Relaxed structures from a DFT study of Sn(NMe2)4 adsorbed on bare Cu(100)

They can include metastable forms and reference structures, such as a clean host or a free molecule. Learned potentials proposed many of the starting structures, and made any amorphous part.

A slab (C8Cu64H24N4Sn), relaxed in r2SCAN+rVV10 with the first 32 atoms held:
101
Lattice="10.07 0 0 0 10.07 0 0 0 29" pbc="T T F"
Cu 1.259 1.259 5
Cu 3.776 1.259 5
Cu 6.294 1.259 5
Cu 8.811 1.259 5
Cu 1.259 3.776 5
Cu 3.776 3.776 5
Cu 6.294 3.776 5
Cu 8.811 3.776 5
Cu 1.259 6.294 5
Cu 3.776 6.294 5
Cu 6.294 6.294 5
Cu 8.811 6.294 5
Cu 1.259 8.811 5
Cu 3.776 8.811 5
Cu 6.294 8.811 5
Cu 8.811 8.811 5
Cu 0 0 6.78
Cu 2.518 0 6.78
Cu 5.035 0 6.78
Cu 7.553 0 6.78
Cu 0 2.518 6.78
Cu 2.518 2.518 6.78
Cu 5.035 2.518 6.78
Cu 7.553 2.518 6.78
Cu 0 5.035 6.78
Cu 2.518 5.035 6.78
Cu 5.035 5.035 6.78
Cu 7.553 5.035 6.78
Cu 0 7.553 6.78
Cu 2.518 7.553 6.78
Cu 5.035 7.553 6.78
Cu 7.553 7.553 6.78
Cu 3.776 1.244 8.56
Cu 1.247 1.258 8.568
Cu 6.314 1.276 8.596
Cu 8.795 1.295 8.601
Cu 1.244 3.77 8.564
Cu 3.78 3.783 8.559
Cu 6.314 3.756 8.557
Cu 8.793 3.77 8.599
Cu 1.275 6.3 8.563
Cu 3.795 6.302 8.599
Cu 6.273 6.316 8.557
Cu 8.809 6.288 8.558
Cu 1.272 8.813 8.567
Cu 3.794 8.777 8.601
Cu 6.274 8.796 8.596
Cu 8.813 8.827 8.56
Cu 2.516 0.008 10.302
Cu 5.029 0.009 10.297
Cu 0.034 2.511 10.322
Cu 2.515 2.514 10.294
Cu 4.993 2.497 10.291
Cu 2.512 5.014 10.285
Cu 5.053 4.97 10.301
Cu 0.008 5.058 10.283
Cu 7.535 5.101 10.298
Cu 0.005 7.556 10.293
Cu 2.485 7.559 10.32
Cu 7.595 7.575 10.289
Cu 0.002 10.062 10.301
Cu 7.559 10.065 10.295
Cu 7.534 2.544 10.488
Cu 5.054 7.531 10.488
N 7.572 2.908 12.445
N 5.026 7.189 12.451
H 9.633 2.346 12.567
H 9.313 4.103 12.586
Sn 6.303 5.064 12.641
H 3.291 5.98 12.574
H 8.296 7.386 12.615
H 2.962 7.734 12.593
H 4.271 2.782 12.656
H 6.032 1.504 12.807
H 6.543 8.62 12.81
C 8.931 3.132 12.924
C 3.669 6.946 12.931
H 7.664 0.883 13.09
H 4.901 9.213 13.089
C 7.019 1.772 13.187
C 5.56 8.335 13.19
H 9.585 6.493 13.425
C 4.046 3.224 13.635
H 3.03 3.655 13.556
C 8.574 6.92 13.57
H 8.983 3.107 14.019
N 5.038 4.195 14.013
N 7.603 5.942 13.978
H 3.623 6.945 14.028
H 6.924 2.007 14.257
H 8.664 7.73 14.312
H 5.657 8.106 14.26
H 3.995 2.399 14.364
H 9.042 4.956 15.186
C 7.991 5.283 15.204
C 4.703 4.849 15.257
H 3.654 5.181 15.283
H 7.367 4.408 15.393
H 5.338 5.72 15.426
H 4.841 4.164 16.109
H 7.884 5.963 16.064

A slab (C8Cu64H24N4Sn), relaxed in r2SCAN+rVV10 with the first 32 atoms held:
101
Lattice="10.07 0 0 0 10.07 0 0 0 29" pbc="T T F"
Cu 1.259 1.259 5
Cu 3.776 1.259 5
Cu 6.294 1.259 5
Cu 8.811 1.259 5
Cu 1.259 3.776 5
Cu 3.776 3.776 5
Cu 6.294 3.776 5
Cu 8.811 3.776 5
Cu 1.259 6.294 5
Cu 3.776 6.294 5
Cu 6.294 6.294 5
Cu 8.811 6.294 5
Cu 1.259 8.811 5
Cu 3.776 8.811 5
Cu 6.294 8.811 5
Cu 8.811 8.811 5
Cu 0 0 6.78
Cu 2.518 0 6.78
Cu 5.035 0 6.78
Cu 7.553 0 6.78
Cu 0 2.518 6.78
Cu 2.518 2.518 6.78
Cu 5.035 2.518 6.78
Cu 7.553 2.518 6.78
Cu 0 5.035 6.78
Cu 2.518 5.035 6.78
Cu 5.035 5.035 6.78
Cu 7.553 5.035 6.78
Cu 0 7.553 6.78
Cu 2.518 7.553 6.78
Cu 5.035 7.553 6.78
Cu 7.553 7.553 6.78
Cu 6.288 6.284 8.547
Cu 1.246 8.822 8.549
Cu 3.809 1.226 8.586
Cu 6.307 1.247 8.61
Cu 1.24 1.296 8.575
Cu 8.792 1.301 8.601
Cu 6.356 3.721 8.609
Cu 1.266 3.784 8.563
Cu 3.814 3.76 8.558
Cu 8.819 3.763 8.604
Cu 1.26 6.3 8.551
Cu 3.773 6.283 8.558
Cu 8.812 6.303 8.558
Cu 3.771 8.807 8.585
Cu 6.248 8.828 8.589
Cu 8.771 8.842 8.567
Cu 2.424 0 10.277
Cu 10.032 -0.001 10.273
Cu 2.6 2.531 10.269
Cu 5.114 2.499 10.328
Cu 2.532 5.032 10.29
Cu 5.038 4.996 10.29
Cu 0.033 5.123 10.274
Cu 7.526 5.068 10.271
Cu 2.489 7.537 10.285
Cu 5.037 7.471 10.283
Cu 7.542 7.553 10.284
Cu 10.064 7.595 10.288
Cu 0.132 2.589 10.394
Cu 7.509 10.047 10.351
Cu 4.907 9.994 10.477
Cu 7.656 2.475 10.664
N 9.173 2.777 12.047
H 8.841 4.877 12.154
N 4.535 9.828 12.497
H 2.464 0.204 12.578
H 9.565 0.749 12.554
H 5.212 7.825 12.611
H 7.344 7.852 12.613
Sn 6.513 0.732 12.655
H 6.339 3.833 12.701
H 3.454 8.028 12.737
H 3.542 1.606 12.764
C 9.198 4.04 12.781
C 3.423 0.548 13.014
C 9.624 1.754 12.992
C 4.424 8.47 13.019
H 0.141 4.292 13.127
H 8.943 8.274 13.241
H 0.597 1.929 13.294
H 4.742 3.781 13.459
C 7.871 8.197 13.513
C 5.816 3.579 13.628
H 8.54 3.996 13.661
H 9.011 1.777 13.902
N 6.081 2.214 14.016
N 7.315 9.429 14.016
H 3.328 0.448 14.104
H 4.511 8.447 14.114
H 7.784 7.398 14.264
H 6.154 4.279 14.408
H 9.144 9.865 15.019
C 5.396 1.872 15.247
H 4.332 2.156 15.224
C 8.053 9.867 15.182
H 5.456 0.801 15.447
H 7.758 0.803 15.482
H 7.857 9.189 16.026
H 5.848 2.399 16.102

A slab (C8Cu64H24N4Sn), relaxed in r2SCAN+rVV10 with the first 32 atoms held:
101
Lattice="10.07 0 0 0 10.07 0 0 0 29" pbc="T T F"
Cu 1.259 1.259 5
Cu 3.776 1.259 5
Cu 6.294 1.259 5
Cu 8.811 1.259 5
Cu 1.259 3.776 5
Cu 3.776 3.776 5
Cu 6.294 3.776 5
Cu 8.811 3.776 5
Cu 1.259 6.294 5
Cu 3.776 6.294 5
Cu 6.294 6.294 5
Cu 8.811 6.294 5
Cu 1.259 8.811 5
Cu 3.776 8.811 5
Cu 6.294 8.811 5
Cu 8.811 8.811 5
Cu 0 0 6.78
Cu 2.518 0 6.78
Cu 5.035 0 6.78
Cu 7.553 0 6.78
Cu 0 2.518 6.78
Cu 2.518 2.518 6.78
Cu 5.035 2.518 6.78
Cu 7.553 2.518 6.78
Cu 0 5.035 6.78
Cu 2.518 5.035 6.78
Cu 5.035 5.035 6.78
Cu 7.553 5.035 6.78
Cu 0 7.553 6.78
Cu 2.518 7.553 6.78
Cu 5.035 7.553 6.78
Cu 7.553 7.553 6.78
Cu 3.792 1.239 8.58
Cu 6.27 1.244 8.596
Cu 1.251 1.256 8.553
Cu 8.802 1.258 8.559
Cu 1.261 3.774 8.55
Cu 3.808 3.802 8.585
Cu 6.29 3.791 8.59
Cu 8.809 3.77 8.559
Cu 1.287 6.313 8.587
Cu 3.783 6.296 8.612
Cu 6.29 6.27 8.564
Cu 8.809 6.292 8.56
Cu 1.277 8.789 8.589
Cu 3.762 8.807 8.608
Cu 6.274 8.842 8.559
Cu 8.806 8.816 8.555
Cu 5.107 7.565 10.247
Cu 2.46 0.032 10.284
Cu 10.049 0.003 10.291
Cu 0.007 2.516 10.296
Cu 2.518 2.513 10.276
Cu 5.036 2.531 10.295
Cu 7.563 2.502 10.291
Cu 0.008 5.031 10.272
Cu 2.505 4.984 10.275
Cu 7.605 5.023 10.299
Cu 7.556 7.572 10.29
Cu 10.029 7.553 10.284
Cu 7.563 10.066 10.296
Cu 4.979 0.054 10.512
Cu 5.054 5.014 10.518
Cu 2.49 7.557 10.496
H 2.71 5.253 12.417
H 7.225 6.246 12.411
H 7.407 4.466 12.48
N 5.393 5.182 12.485
N 4.891 9.929 12.527
N 2.463 7.345 12.573
H 2.925 0.614 12.695
H 1.039 5.788 12.673
Sn 4.656 7.622 12.682
H 6.967 9.575 12.729
C 6.795 5.325 12.838
H 6.493 1.199 12.918
H 0.489 7.97 12.929
H 1.658 9.281 12.875
H 3.861 3.826 13.035
C 2.086 5.982 12.95
C 6.188 0.166 13.136
C 3.871 0.624 13.244
H 5.503 3.205 13.22
C 1.512 8.259 13.214
H 4.162 1.671 13.345
C 4.876 4.106 13.318
H 6.944 5.365 13.926
H 2.195 5.785 14.026
H 6.157 0.039 14.226
H 3.712 0.218 14.254
H 1.573 8.235 14.311
H 4.884 4.386 14.383
H 7.078 7.904 14.492
N 4.992 7.697 14.728
H 3.026 7.26 15.322
C 6.338 7.655 15.255
H 6.604 6.664 15.662
C 4.046 7.194 15.696
H 4.234 6.146 15.989
H 6.455 8.376 16.08
H 4.093 7.794 16.618

A slab (C8Cu64H24N4Sn), relaxed in r2SCAN+rVV10 with the first 32 atoms held:
101
Lattice="10.07 0 0 0 10.07 0 0 0 29" pbc="T T F"
Cu 1.259 1.259 5
Cu 3.776 1.259 5
Cu 6.294 1.259 5
Cu 8.811 1.259 5
Cu 1.259 3.776 5
Cu 3.776 3.776 5
Cu 6.294 3.776 5
Cu 8.811 3.776 5
Cu 1.259 6.294 5
Cu 3.776 6.294 5
Cu 6.294 6.294 5
Cu 8.811 6.294 5
Cu 1.259 8.811 5
Cu 3.776 8.811 5
Cu 6.294 8.811 5
Cu 8.811 8.811 5
Cu 0 0 6.78
Cu 2.518 0 6.78
Cu 5.035 0 6.78
Cu 7.553 0 6.78
Cu 0 2.518 6.78
Cu 2.518 2.518 6.78
Cu 5.035 2.518 6.78
Cu 7.553 2.518 6.78
Cu 0 5.035 6.78
Cu 2.518 5.035 6.78
Cu 5.035 5.035 6.78
Cu 7.553 5.035 6.78
Cu 0 7.553 6.78
Cu 2.518 7.553 6.78
Cu 5.035 7.553 6.78
Cu 7.553 7.553 6.78
Cu 1.272 1.25 8.542
Cu 1.266 3.777 8.535
Cu 1.25 6.298 8.549
Cu 1.252 8.807 8.547
Cu 8.809 8.787 8.544
Cu 8.818 1.245 8.561
Cu 3.806 1.312 8.566
Cu 6.323 1.331 8.622
Cu 8.785 3.741 8.586
Cu 3.85 3.827 8.635
Cu 8.775 6.245 8.575
Cu 3.793 6.304 8.597
Cu 6.263 6.263 8.598
Cu 3.768 8.826 8.556
Cu 6.265 8.793 8.555
Cu 6.287 3.776 8.687
Cu 5.04 0.068 10.248
Cu 2.519 0.015 10.274
Cu 0.093 2.508 10.263
Cu 2.511 2.52 10.265
Cu 0.003 5.03 10.278
Cu 2.479 5.023 10.257
Cu 7.557 7.511 10.272
Cu 10.034 7.539 10.291
Cu 2.438 7.58 10.268
Cu 0.014 10.043 10.275
Cu 7.544 9.967 10.251
Cu 7.583 4.993 10.416
Cu 4.984 7.718 10.378
Cu 7.738 2.355 10.48
Cu 4.978 2.584 10.508
Cu 5.047 5.244 10.633
N 4.823 6.747 12.069
H 2.713 6.565 12.237
N 8.174 2.18 12.504
H 6.881 7.025 12.479
H 7.286 0.256 12.601
H 5.441 0.548 12.621
N 4.844 2.578 12.594
Sn 6.661 3.793 12.561
H 0.216 2.238 12.716
H 9.498 3.829 12.717
H 3.774 4.386 12.781
C 3.583 6.909 12.821
H 9.013 0.298 12.93
H 3.729 0.832 12.913
H 2.775 2.928 12.863
C 9.39 2.79 13.049
C 5.904 7.157 12.963
C 8.07 0.844 13.084
C 4.738 1.217 13.12
H 3.407 7.958 13.101
C 3.742 3.364 13.158
H 5.811 8.218 13.241
H 3.602 6.32 13.752
H 5.894 6.561 13.885
H 9.382 2.777 14.148
H 8.183 5.906 14.093
H 7.871 0.876 14.165
H 4.904 1.159 14.205
H 3.783 3.393 14.256
N 6.83 4.357 14.547
C 7.886 5.27 14.931
H 5.772 2.702 15.285
H 8.792 4.748 15.282
C 6.561 3.391 15.588
H 7.556 5.928 15.749
H 7.446 2.792 15.866
H 6.22 3.897 16.504

A slab (C8Cu64H24N4Sn), relaxed in r2SCAN+rVV10 with the first 32 atoms held:
101
Lattice="10.07 0 0 0 10.07 0 0 0 29" pbc="T T F"
Cu 1.259 1.259 5
Cu 3.776 1.259 5
Cu 6.294 1.259 5
Cu 8.811 1.259 5
Cu 1.259 3.776 5
Cu 3.776 3.776 5
Cu 6.294 3.776 5
Cu 8.811 3.776 5
Cu 1.259 6.294 5
Cu 3.776 6.294 5
Cu 6.294 6.294 5
Cu 8.811 6.294 5
Cu 1.259 8.811 5
Cu 3.776 8.811 5
Cu 6.294 8.811 5
Cu 8.811 8.811 5
Cu 0 0 6.78
Cu 2.518 0 6.78
Cu 5.035 0 6.78
Cu 7.553 0 6.78
Cu 0 2.518 6.78
Cu 2.518 2.518 6.78
Cu 5.035 2.518 6.78
Cu 7.553 2.518 6.78
Cu 0 5.035 6.78
Cu 2.518 5.035 6.78
Cu 5.035 5.035 6.78
Cu 7.553 5.035 6.78
Cu 0 7.553 6.78
Cu 2.518 7.553 6.78
Cu 5.035 7.553 6.78
Cu 7.553 7.553 6.78
Cu 8.82 3.771 8.549
Cu 6.29 1.247 8.552
Cu 8.825 1.228 8.578
Cu 1.252 1.271 8.623
Cu 3.747 1.29 8.594
Cu 1.294 3.773 8.591
Cu 3.775 3.782 8.584
Cu 6.296 3.78 8.552
Cu 1.291 6.265 8.565
Cu 3.757 6.285 8.599
Cu 6.294 6.299 8.553
Cu 8.822 6.308 8.552
Cu 1.226 8.836 8.562
Cu 3.761 8.801 8.567
Cu 6.287 8.807 8.563
Cu 8.824 8.822 8.601
Cu 2.517 0.003 10.28
Cu 7.489 0.005 10.294
Cu 5.091 2.489 10.266
Cu 7.557 2.519 10.281
Cu 10.026 2.539 10.278
Cu 7.575 5.033 10.283
Cu 10.051 5.032 10.27
Cu 5.107 5.063 10.281
Cu 0.008 7.495 10.303
Cu 7.545 7.538 10.287
Cu 2.498 7.566 10.339
Cu 5.031 7.554 10.31
Cu 5.012 10.055 10.31
Cu 2.573 5.07 10.449
Cu 10.014 0.031 10.489
Cu 2.514 2.508 10.483
N 2.668 3.81 11.989
H 4.782 3.622 12.153
H 0.603 3.987 12.403
Sn 1.254 8.192 12.549
H 4.409 9.626 12.482
N 9.978 9.934 12.524
H 8.317 8.623 12.618
H 9.245 5.947 12.746
H 1.29 1.424 12.769
C 3.892 3.78 12.787
H 7.933 0.268 12.877
C 1.568 4.055 12.921
H 3.145 0.694 13.001
H 9.689 1.856 13.142
C 8.675 9.549 13.078
C 0.37 1.059 13.226
H 4.044 4.722 13.332
H 4.35 7.319 13.32
C 3.719 9.894 13.328
H 1.639 5.051 13.376
H 3.867 2.964 13.524
H 1.565 3.319 13.738
N 2.872 8.809 13.74
C 9.32 6.219 13.806
N 0.382 7.078 14.043
H 8.362 6.691 14.088
C 3.689 7.674 14.136
H 4.371 0.133 14.157
H 8.726 9.397 14.164
H 0.549 0.866 14.294
H 9.401 5.286 14.385
H 3.061 6.84 14.456
H 4.338 7.957 14.976
C 0.464 7.499 15.424
H 1.278 8.212 15.561
H 9.6 7.971 15.773
H 0.648 6.637 16.083

A slab (C8Cu64H24N4Sn), relaxed in rev-vdW-DF2 with the first 32 atoms held:
101
Lattice="10.204 0 0 0 10.204 0 0 0 29.3857" pbc="T T F"
Cu 1.276 1.276 5.067
Cu 3.826 1.276 5.067
Cu 6.378 1.276 5.067
Cu 8.928 1.276 5.067
Cu 1.276 3.826 5.067
Cu 3.826 3.826 5.067
Cu 6.378 3.826 5.067
Cu 8.928 3.826 5.067
Cu 1.276 6.378 5.067
Cu 3.826 6.378 5.067
Cu 6.378 6.378 5.067
Cu 8.928 6.378 5.067
Cu 1.276 8.928 5.067
Cu 3.826 8.928 5.067
Cu 6.378 8.928 5.067
Cu 8.928 8.928 5.067
Cu 0 0 6.87
Cu 2.551 0 6.87
Cu 5.102 0 6.87
Cu 7.653 0 6.87
Cu 0 2.551 6.87
Cu 2.551 2.551 6.87
Cu 5.102 2.551 6.87
Cu 7.653 2.551 6.87
Cu 0 5.102 6.87
Cu 2.551 5.102 6.87
Cu 5.102 5.102 6.87
Cu 7.653 5.102 6.87
Cu 0 7.653 6.87
Cu 2.551 7.653 6.87
Cu 5.102 7.653 6.87
Cu 7.653 7.653 6.87
Cu 1.265 1.273 8.674
Cu 3.824 1.259 8.667
Cu 6.4 1.294 8.705
Cu 8.91 1.312 8.71
Cu 1.262 3.823 8.67
Cu 3.832 3.834 8.669
Cu 6.401 3.807 8.676
Cu 8.905 3.82 8.713
Cu 1.289 6.382 8.669
Cu 3.851 6.384 8.713
Cu 6.355 6.397 8.675
Cu 8.924 6.37 8.669
Cu 1.286 8.932 8.674
Cu 3.846 8.892 8.71
Cu 6.355 8.91 8.705
Cu 8.931 8.945 8.667
Cu 2.55 0.005 10.436
Cu 5.096 0.007 10.424
Cu 0.035 2.546 10.437
Cu 2.548 2.548 10.425
Cu 5.058 2.525 10.415
Cu 5.118 5.03 10.447
Cu 0.006 5.119 10.419
Cu 2.546 5.085 10.42
Cu 7.637 5.174 10.447
Cu 0.004 7.656 10.424
Cu 2.516 7.659 10.437
Cu 7.697 7.68 10.415
Cu 0.002 10.199 10.435
Cu 7.66 10.198 10.424
Cu 7.637 2.577 10.643
Cu 5.118 7.627 10.644
N 7.636 2.901 12.62
N 5.12 7.301 12.622
H 9.685 2.302 12.838
H 4.302 2.851 12.829
H 9.403 4.073 12.776
Sn 6.376 5.106 12.832
H 3.355 6.125 12.775
H 8.446 7.363 12.816
H 3.07 7.895 12.84
H 6.055 1.52 12.947
H 6.696 8.689 12.949
C 8.987 3.118 13.142
C 3.769 7.08 13.143
H 7.681 0.869 13.279
H 5.068 9.334 13.278
C 7.044 1.776 13.353
C 5.707 8.429 13.355
H 3.056 3.739 13.737
H 9.702 6.473 13.709
C 4.073 3.289 13.817
C 8.685 6.923 13.8
H 8.994 3.138 14.247
N 5.078 4.244 14.216
N 7.685 5.967 14.208
H 3.763 7.057 14.248
H 6.926 2.021 14.427
H 5.825 8.186 14.43
H 4.004 2.452 14.543
H 8.762 7.758 14.528
C 8.038 5.31 15.449
C 4.736 4.898 15.462
H 9.09 4.955 15.451
H 3.685 5.257 15.472
H 7.386 4.447 15.642
H 5.392 5.758 15.654
H 4.84 4.194 16.314
H 7.937 6.011 16.305

A slab (C8Cu64H24N4Sn), relaxed in vdW-DF2 with the first 32 atoms held:
101
Lattice="10.6168 0 0 0 10.6168 0 0 0 30.5747" pbc="T T F"
Cu 1.327 1.327 5.272
Cu 3.981 1.327 5.272
Cu 6.636 1.327 5.272
Cu 9.289 1.327 5.272
Cu 1.327 3.981 5.272
Cu 3.981 3.981 5.272
Cu 6.636 3.981 5.272
Cu 9.289 3.981 5.272
Cu 1.327 6.636 5.272
Cu 3.981 6.636 5.272
Cu 6.636 6.636 5.272
Cu 9.289 6.636 5.272
Cu 1.327 9.289 5.272
Cu 3.981 9.289 5.272
Cu 6.636 9.289 5.272
Cu 9.289 9.289 5.272
Cu 0 0 7.148
Cu 2.655 0 7.148
Cu 5.308 0 7.148
Cu 7.963 0 7.148
Cu 0 2.655 7.148
Cu 2.655 2.655 7.148
Cu 5.308 2.655 7.148
Cu 7.963 2.655 7.148
Cu 0 5.308 7.148
Cu 2.655 5.308 7.148
Cu 5.308 5.308 7.148
Cu 7.963 5.308 7.148
Cu 0 7.963 7.148
Cu 2.655 7.963 7.148
Cu 5.308 7.963 7.148
Cu 7.963 7.963 7.148
Cu 1.333 1.33 9.001
Cu 3.979 1.32 8.984
Cu 1.331 3.995 8.994
Cu 3.995 4.013 9.004
Cu 6.681 3.951 9.045
Cu 1.319 6.629 9.009
Cu 9.265 6.612 9.027
Cu 6.598 6.66 9.039
Cu 4.009 9.237 9.048
Cu 1.327 9.277 8.987
Cu 6.689 1.322 9.055
Cu 9.285 1.34 9.055
Cu 9.251 3.966 9.084
Cu 4.015 6.653 9.087
Cu 6.625 9.304 9.109
Cu 9.246 9.343 9.054
Cu 5.244 0.037 10.794
Cu 5.269 2.646 10.768
Cu 0.101 2.697 10.798
Cu 2.677 2.654 10.825
Cu 2.641 5.297 10.828
Cu 2.568 7.971 10.817
Cu 7.983 7.982 10.797
Cu 10.594 7.951 10.838
Cu 0.077 10.577 10.779
Cu 2.66 10.612 10.825
Cu 5.311 5.232 10.868
Cu 0 5.314 10.854
Cu 7.944 5.325 10.926
Cu 8.048 2.698 11.07
Cu 5.212 8.039 11.147
Cu 7.959 10.585 11.11
N 8.08 1.358 12.647
H 10.203 1.202 12.87
H 5.986 1.488 13.043
Sn 6.682 5.884 13.314
N 5.295 7.742 13.251
H 3.584 6.464 13.375
H 9.868 7.417 13.377
C 9.307 1.312 13.487
H 4.556 3.59 13.492
H 6.723 9.287 13.53
C 6.936 1.532 13.582
H 3.249 8.176 13.69
C 3.976 7.368 13.845
H 8.574 8.501 13.928
H 5.065 9.747 13.932
C 5.799 8.934 13.984
H 9.416 2.231 14.081
H 6.995 2.496 14.101
H 9.271 0.462 14.185
H 9.867 5.036 14.187
C 9.174 7.638 14.217
H 6.932 0.744 14.347
C 4.589 3.88 14.545
N 8.331 6.503 14.597
H 3.645 4.405 14.775
N 5.776 4.689 14.83
H 4.062 7.191 14.925
C 9.179 5.359 14.99
H 5.985 8.71 15.044
H 4.6 2.958 15.147
H 9.8 7.933 15.071
H 8.562 4.505 15.277
H 9.798 5.641 15.852
C 5.804 5.133 16.232
H 6.653 5.794 16.409
H 4.883 5.667 16.523
H 5.896 4.264 16.901

A slab (C8Cu64H24N4Sn), relaxed in rev-vdW-DF2 with the first 32 atoms held:
101
Lattice="10.204 0 0 0 10.204 0 0 0 29.3857" pbc="T T F"
Cu 1.276 1.276 5.067
Cu 3.826 1.276 5.067
Cu 6.378 1.276 5.067
Cu 8.928 1.276 5.067
Cu 1.276 3.826 5.067
Cu 3.826 3.826 5.067
Cu 6.378 3.826 5.067
Cu 8.928 3.826 5.067
Cu 1.276 6.378 5.067
Cu 3.826 6.378 5.067
Cu 6.378 6.378 5.067
Cu 8.928 6.378 5.067
Cu 1.276 8.928 5.067
Cu 3.826 8.928 5.067
Cu 6.378 8.928 5.067
Cu 8.928 8.928 5.067
Cu 0 0 6.87
Cu 2.551 0 6.87
Cu 5.102 0 6.87
Cu 7.653 0 6.87
Cu 0 2.551 6.87
Cu 2.551 2.551 6.87
Cu 5.102 2.551 6.87
Cu 7.653 2.551 6.87
Cu 0 5.102 6.87
Cu 2.551 5.102 6.87
Cu 5.102 5.102 6.87
Cu 7.653 5.102 6.87
Cu 0 7.653 6.87
Cu 2.551 7.653 6.87
Cu 5.102 7.653 6.87
Cu 7.653 7.653 6.87
Cu 8.944 1.242 8.689
Cu 1.268 1.288 8.737
Cu 3.794 1.309 8.705
Cu 6.373 1.263 8.657
Cu 1.313 3.824 8.701
Cu 3.824 3.832 8.695
Cu 6.383 3.83 8.659
Cu 8.935 3.822 8.655
Cu 1.31 6.35 8.679
Cu 3.807 6.368 8.711
Cu 6.381 6.386 8.66
Cu 8.94 6.395 8.662
Cu 3.812 8.918 8.676
Cu 6.369 8.924 8.67
Cu 8.945 8.941 8.715
Cu 1.241 8.954 8.676
Cu 2.55 0.006 10.408
Cu 7.585 0.005 10.418
Cu 5.159 2.523 10.389
Cu 7.657 2.55 10.416
Cu 10.157 2.578 10.403
Cu 5.179 5.13 10.403
Cu 7.677 5.101 10.418
Cu 10.186 5.1 10.394
Cu 0.007 7.596 10.443
Cu 7.647 7.642 10.422
Cu 5.101 7.654 10.446
Cu 5.077 10.19 10.443
Cu 2.536 7.666 10.471
Cu 10.14 0.037 10.646
Cu 2.545 2.545 10.632
Cu 2.614 5.136 10.593
N 2.691 3.866 12.148
H 4.811 3.669 12.324
H 0.612 4.04 12.547
H 4.428 9.83 12.635
Sn 1.311 8.293 12.718
N 10.144 10.053 12.697
H 8.477 8.732 12.801
H 1.329 1.419 12.929
H 9.394 6.067 12.931
C 3.914 3.824 12.957
H 8.097 0.249 13.096
C 1.58 4.099 13.076
H 3.163 0.704 13.301
H 9.852 1.848 13.329
C 8.848 9.657 13.271
C 0.409 1.047 13.399
H 4.462 7.447 13.373
H 4.062 4.766 13.519
H 1.651 5.097 13.549
C 3.772 10.025 13.536
H 3.878 2.995 13.692
H 1.572 3.348 13.89
N 2.965 8.895 13.916
C 9.493 6.327 14
N 0.454 7.149 14.231
C 3.818 7.756 14.232
H 8.546 6.825 14.305
H 4.466 0.086 14.358
H 8.921 9.491 14.363
H 0.601 0.849 14.472
H 3.213 6.89 14.539
H 9.555 5.378 14.574
H 4.497 8.018 15.066
C 0.571 7.561 15.617
H 1.419 8.247 15.749
H 9.856 8.068 15.986
H 0.731 6.68 16.273

A slab (C8Cu64H24N4Sn), relaxed in vdW-DF2 with the first 32 atoms held:
101
Lattice="10.6168 0 0 0 10.6168 0 0 0 30.5747" pbc="T T F"
Cu 1.327 1.327 5.272
Cu 3.981 1.327 5.272
Cu 6.636 1.327 5.272
Cu 9.289 1.327 5.272
Cu 1.327 3.981 5.272
Cu 3.981 3.981 5.272
Cu 6.636 3.981 5.272
Cu 9.289 3.981 5.272
Cu 1.327 6.636 5.272
Cu 3.981 6.636 5.272
Cu 6.636 6.636 5.272
Cu 9.289 6.636 5.272
Cu 1.327 9.289 5.272
Cu 3.981 9.289 5.272
Cu 6.636 9.289 5.272
Cu 9.289 9.289 5.272
Cu 0 0 7.148
Cu 2.655 0 7.148
Cu 5.308 0 7.148
Cu 7.963 0 7.148
Cu 0 2.655 7.148
Cu 2.655 2.655 7.148
Cu 5.308 2.655 7.148
Cu 7.963 2.655 7.148
Cu 0 5.308 7.148
Cu 2.655 5.308 7.148
Cu 5.308 5.308 7.148
Cu 7.963 5.308 7.148
Cu 0 7.963 7.148
Cu 2.655 7.963 7.148
Cu 5.308 7.963 7.148
Cu 7.963 7.963 7.148
Cu 6.635 1.315 8.986
Cu 9.318 1.274 9.047
Cu 6.64 3.985 9.002
Cu 9.286 3.973 8.984
Cu 1.373 6.604 9.044
Cu 6.637 6.649 8.994
Cu 9.301 6.666 9.003
Cu 1.29 9.314 9.041
Cu 3.954 9.266 9.028
Cu 6.627 9.283 9.009
Cu 1.317 1.338 9.111
Cu 3.937 1.379 9.054
Cu 1.38 3.974 9.055
Cu 3.975 3.994 9.056
Cu 3.94 6.62 9.086
Cu 9.323 9.306 9.086
Cu 2.676 0.017 10.802
Cu 7.876 0.009 10.815
Cu 5.384 2.614 10.78
Cu 7.968 2.649 10.825
Cu 10.551 2.689 10.794
Cu 7.983 5.308 10.822
Cu 10.576 5.297 10.765
Cu 5.407 5.351 10.8
Cu 7.946 7.951 10.825
Cu 5.286 10.606 10.836
Cu 0 7.884 10.864
Cu 2.632 7.978 10.93
Cu 5.305 7.969 10.855
Cu 10.523 0.075 11.148
Cu 2.65 2.618 11.11
Cu 2.736 5.349 11.073
N 2.764 4.006 12.648
H 4.888 3.857 12.873
H 0.669 4.119 13.04
Sn 1.324 8.502 13.317
N 10.591 10.386 13.253
H 9.82 6.196 13.443
H 8.857 9.138 13.371
H 4.556 9.931 13.441
H 1.43 1.286 13.545
C 3.99 3.958 13.49
C 1.618 4.17 13.581
H 8.549 0.239 13.676
C 9.261 10.036 13.839
H 3.272 0.447 13.91
H 10.395 1.775 13.944
C 0.498 0.948 13.993
H 4.094 4.872 14.091
H 1.666 5.135 14.1
H 3.956 3.102 14.18
C 3.84 10.196 14.247
H 1.619 3.383 14.345
H 4.464 7.58 14.301
C 9.819 6.495 14.495
N 2.954 9.094 14.631
H 8.865 7.017 14.691
N 0.376 7.311 14.81
H 9.336 9.863 14.92
H 0.676 0.714 15.052
H 9.814 5.577 15.104
C 3.759 7.937 15.075
H 4.442 10.502 15.114
H 3.111 7.105 15.358
H 4.357 8.221 15.95
C 0.361 7.76 16.211
H 1.197 8.431 16.408
H 10.043 8.284 16.474
H 0.444 6.895 16.886
